Simulation summary

Al₅Cu₂Ru₃ (P2/m)
functional: PET-OMat-S (machine-learned potential)
V/N: 13.4 Å^3/atom